Compound & Symmetry & Case & Method & Remark & Result \\
\hline
amorphous ternary oxide containing gallium and zinc in a mole ratio of 5 to 1 & - & O atom (of a hydroxyl; neighbours Ga at 1.83 Å (which has 4 O), Ga at 2.06 Å (5 O); H at 0.973 Å; 0.97 Å from the defect) at interstitial H (charge +1; as a hydroxyl; nearest metals Ga at 2.4 Å, Zn at 2.6 Å, Ga at 2.6 Å, Zn at 3.1 Å and Ga at 3.1 Å), 1 eV broadening, energy scale calibrated to ZnO's measured peak & r2SCAN with half a core hole & such values missed their lab check; a learned potential made the glass; includes a lasting rearrangement of the glass & oxygen K-edge photoabsorption onset (defined by σ reaching 0.25 Mb) 534.23 eV; center of gravity of the O K-edge absorption from 528 to 548 eV 540.62 eV; energy position of peak 1 of 2 in the O K-edge X-ray absorption near-edge structure 537.6 eV; O K-edge absorption peak energy (2nd of 2 peaks) 542.0 eV \\
elementary step *SiCl$_{3}$CH$_{3}$ → *SiCl$_{2}$CH$_{3}$ + *Cl on the Ni/Si-terminated (010) facet of NiSi in the cell setting with b < a < c & - & - & RPBE//rev-vdW-DF2 & - & apparent activation energy relative to the gas-phase reactant 1.51 eV \\
clean Ru(0001) surface & - & C atom (in C7H9Ru; bonded to 3 H and C) of the adsorbed product of the step Ru(EtCp)2 → Ru(EtCp)* + EtCp*, coverage 0.99 per nm² & r2SCAN on r2SCAN+rVV10 geometries & the product may have lower forms & ground-state q$_{Bader}$(C) 0.00 e; Bader charge on core-ionised C, counting the hole's positive charge -1.12 e; adsorbate's uptake of Bader electrons in response to core ionisation (overstates the charge transfer) 0.63 \\
amorphous SiO$_{2}$ surface with OH at an areal density of 4.1 nm⁻² & - & surface Si atom (bonded to 3 O, and to O of the adsorbate; 1.6 Å below the adsorbate-free surface's top heavy atom) beside reacted Hf(OiPr)4 (split into C9H21HfO3 (on O) and C3H7O (on Si)), coverage 0.34 per nm² & r2SCAN+rVV10 & one small patch, and a learned potential made the glass; the surface is metastable, as it has a lower form; other products may be lower & d$_{min}$(Si–O) 1.61 Å; maximum Si–O bond length 1.63 Å; r(Si_surf–O_ads) 1.64 Å \\
amorphous 5:1:6 indium-gallium-zinc oxide & - & O atom (bonded to 1 In and 3 Zn at 1.92 to 2.27 Å), defect-free, quenched sample 6 & HSE06 on r2SCAN geometries & such values missed their lab check; a learned potential made the glass; the sign means little, as η is near 1 & ¹⁷O QCC (C_Q) 1.17 MHz \\
parallel bilayer of CdI2-type PbCl2 midway between AbC AbC and AbC BcA stacking & - & sites lettered from the bottom, anions in capitals & optB86b-vdW & not checked against measurements & total energy relative to the AbC AbC-stacked bilayer 19.65 meV per unit cell; van der Waals gap (distance between facing atomic planes) 2.905 Å \\
clean monoclinic HfO$_{2}$(001) surface & - & etch step CH2F2(g) → CH2F (on 1 Hf and 1 O) + F (on 2 Hf), with the surface's Hf-O parted (CH2F2 breaking its C-F bond), 1.06 nm² cell & RPBE//r2SCAN+rVV10 & not checked against measurements; the surface is metastable, as it has a lower form & E$_{ads}$ before reaction (negative = bound) 0.01 eV; ΔE$_{rxn}$ (separated reactants → product) -2.17 eV \\
a free-standing (001) film of 6 cation layers cut from monoclinic (P21/c) Hf0.5Zr0.5O2 & - & Hf and Zr in alternate planes, 2×1 cell, bare, doped with 1 La for Hf and 1 F for O per 53 Å² cell, dopants in the outermost cation layer at the face with the lower vacuum level before doping & r2SCAN on r2SCAN+rVV10 geometries & not checked against measurements & lanthanum dissolution energy (hexagonal La$_{2}$O$_{3}$ + HF in, monoclinic HfO$_{2}$ + H$_{2}$O out) -2.792 eV per La; change with doping in E$_{vac}$(high) − E$_{vac}$(low), with high and low denoting the faces as ranked before doping 0.92 eV \\
the gas-phase protolysis RhClF5 + HCl → RhCl2F4 + HF & - & - & ωB97X-D3(BJ) & - & length of the newly formed H–F bond in the second product 0.93 Å; Mayer bond index for the H-F bond formed in the second product 0.97 \\
HF/H$_{3}$PO$_{4}$-induced Si–O scission in Si(OSiH$_{3}$)(OH)$_{2}$-OH (a cluster mimicking SiO$_{2}$) in aqueous medium & - & 3 further explicit waters, etchant at 1 mol/L, its parts already together, associative path & r2SCAN-D4/SMD//B3LYP-D4 & this method missed its lab check & free energy of the pre-reaction complex with respect to the isolated reactants at 25 °C 14.1 kJ mol⁻¹; ΔG at 25 °C from the separated reactants to the first transition state (Si–F bond formation with hydrogen transfer) 46.0 kJ mol⁻¹; free-energy difference at 25 °C (first intermediate, an adduct, minus separated reactants) 24.1 kJ mol⁻¹; G(TS2) − G(separated reactants) for H transfer at 25 °C 25.5 kJ mol⁻¹; Gibbs free energy change from the separated reactants to the second intermediate, an adduct, at 25 °C 28.0 kJ mol⁻¹; Gibbs free energy change from the isolated reactants to transition state 3 (silicon–oxygen bond scission) at 25 °C 38.8 kJ mol⁻¹ \\
chemisorbed N on ferromagnetic Ni(111) & - & the most weakly bound atom of an adsorbed layer of 4.2 N atoms/nm² (2 per cell), with the others left on the surface, most stable site & rev-vdW-DF2 & - & N height above the topmost atoms of the clean surface 1.08 Å; N–Ni nearest-neighbour distance 1.76 Å; minimum separation between this N and the remaining N adatoms 4.28 Å; Bader net atomic charge Q(N) -0.70 e; Δm$_{tot}$ of the slab -3.5 μB \\
hexagonal osmium (Os) & No. 194 & Fe at a substitutional site & optB86b-vdW on r2SCAN geometries & - & magnetic moment on the Fe atom 0 μB \\
carbon dangling bond (three silicon neighbors) with added chlorine near the interface between Al$_{2}$O$_{3}$ and the (0001) face of 4H-SiC & - & 1.0 Å into the 4H-SiC from interface 2, the C face, (000-1), of 4H-SiC against Al2O3 & HSE & one site in one model; involves a charge that breaks a bond of the interface's own & total spin moment in charge state -2 0.00 μB; length of the shortest bond formed by the Cl atom, with C, charge state -2 1.789 Å; q$_{IAO}$(Cl), charge state -2 0.13 e \\
I-doped SnO$_{2}$ (P42/mnm, 3.12% of O sites substituted, 1.7×10²¹ cm⁻³) & - & periodic array of neutral dopants, at the undoped r2SCAN lattice, site symmetry m, no spin-orbit coupling & TASK on r2SCAN geometries & the same calculation in HSE06 missed its lab check; the host is distorted throughout the cell; another form is close in energy, and other methods may prefer it & calculated Δ(E$_{C}$ − E$_{V}$) on doping for the host-like band edges 0.187 eV \\
cubic OsAl & No. 221 & freestanding [110]-oriented nanowire, 0.57 nm in diameter,, 8 atoms per repeat, as Al4Os4 & PBEsol on rescaled r2SCAN geometries & this method missed its lab check on elements' work functions; partly reconstructed from the ideal cut & Φ 4.33 eV \\
Si$_{3}$H$_{8}$* dissociation to SiH$_{3}$SiH$_{2}$SiH$_{2}$* and H* on N(CH$_{3}$)$_{2}$-precovered (3.7 nm⁻²), Si-terminated C54-TiSi$_{2}$(111) & - & 1.36 nm² cell & RPBE//rev-vdW-DF2 & not checked against measurements; an adsorbed state may be short-lived; it may split as it lands; the layer rearranges into a higher form than its reference, and a lower one may exist & ΔE of reaction with adsorbates at infinite separation 0.64 eV \\
wet-chemical Ge-Si bond oxidation in SiGe (GeH$_{2}$(OH)-SiH$_{3}$ cluster) by aqueous H$_{2}$O$_{2}$ containing HCl & - & 3 further explicit waters, etchant at 1 mol/L, its parts already together, multistep oxidation & ωB97M-V/SMD//B3LYP-D4 & this method missed its lab check; ωB97M-V's barriers for Ge and SiGe are far above those from measured etch rates & ΔG‡ component at 25 °C from the electronic energy in vacuum 4.8 kJ mol⁻¹; ΔΔG‡_solv (continuum model, 25 °C) 35.7 kJ mol⁻¹; vibrational zero-point term in the activation Gibbs energy at T = 25 °C -1.0 kJ mol⁻¹; thermal enthalpy contribution to the Gibbs free energy of activation at 25 °C 1.5 kJ mol⁻¹; −TΔ‡S (25 °C) 46.2 kJ mol⁻¹ \\
amorphous 1:1:4 indium-gallium-zinc oxide & - & H atom (neighbours Zn at 1.57 Å (which has 3 O), In at 1.95 Å (4 O); nearest O at 2.34 and 2.54 Å) at an O vacancy with one H 3.6 Å away (charge 0; as H on metal; the missing O was bonded to 2 In and 2 Zn; the metals nearest to the vacant site are In at 1.9 Å, In at 2.2 Å, Zn at 2.3 Å, Zn at 2.5 Å and In at 3.5 Å) & HSE06 on r2SCAN geometries & a learned potential made the glass; it may ionize in a larger cell; this form is never the stable one in HSE06 & s-channel spin population in the atom's projector augmented-wave sphere 0.001 electrons \\
AlN(10$\bar{1}$0) slab with each top Al terminated by a single NH$_{2}$ and each top N by a single H & - & Zr atom (bonded to 4 Cl, and to 2 N of the surface) of intact adsorbed ZrCl4, coverage 1.08 per nm² & PBEsol ΔSCF on r2SCAN+rVV10 geometries & its lab check passed, but had no case like this; its calibration, in a metal, may not carry over; less sure for a transition metal in a compound & Zr 3d5/2 core ionization energy (relative to the vacuum level of the surface with no adsorbate, calibrated using one experimental peak) 185.73 eV \\
bixbyite In2O3 & Ia-3 & interstitial H next to interstitial O, net spin 0 μB at charge +1 and 1 μB at charge 0, in a metastable form at charge +1 & HISS & one charge is never the lowest (negative U) & mass-weighted lattice relaxation ΔQ between the +1 and 0 charge states 7.02 amu^½ Å; maximum atomic displacement between charge states +1 and 0 1.23 Å \\
aqueous cleavage of the Si-Si bond of SiH(OH)-SiH2 in the ring SiH(OH)(SiH2)5 (a cluster model of amorphous silicon) by HF & - & 3 further explicit waters, etchant at 1 mol/L, associative path & ωB97M-V/SMD//B3LYP-D4 & this method missed its lab check & ΔG of the product complex vs. separated reactants (25 °C) -88.7 kJ mol⁻¹ \\
amorphous 1:4:1 indium-gallium-zinc oxide & - & O atom (neighbours Ga at 1.88 Å (which has 4 O), Ga at 1.93 Å (4 O), In at 2.31 Å (6 O); 2.22 Å from the defect) at an O vacancy (charge +2; the missing O was bonded to 1 Ga and 2 Zn; nearest metals Ga at 2.2 Å, Zn at 2.4 Å, Zn at 2.6 Å, Ga at 3.2 Å and Ga at 3.5 Å) & r2SCAN ΔSCF & not checked against measurements; a learned potential made the glass; includes a lasting rearrangement of the glass; without the cell's charged background, about 0.2 eV higher per unit of positive charge & O 1s core-level binding energy shift relative to the O average in the defect-free film 0.02 eV \\
diamond-cubic Ge & Fd-3m & Bi on Ge's site next to a vacancy of Ge, at the measured lattice, charge 0, spin 1/2, about Cs symmetry, nucleus: Ge with 4 Ge at 2.44 to 2.46 Å, 4.18 Å from the atom with the most spin, mean of 2 alike & PBEsol on HSE06 geometries & probably depends on the cell's size; sensitive to the k-mesh & atomic spin population (Voronoi partitioning) 0.015 electrons \\
rhombohedral lanthanum aluminate & No. 167 & interstitial Fe atom & DD-RSH-CAM & a lower state may be missing; this method missed its lab check on levels & E$_{ZPL}$ (hole capture, initial charge +1) 4.40 eV; relaxation energy E$_{rel}$ (hole capture, initial charge +1) 0.98 eV; average phonon energy for hole capture in charge state +1 71 meV; Huang–Rhys factor (lower bound) for hole capture in the +1 charge state 13.9; ΔE$_{b}$ (classical, nonradiative hole capture, q = +1) 2.97 eV; free-to-bound emission peak (radiative hole capture, initial q = +1) 3.42 eV \\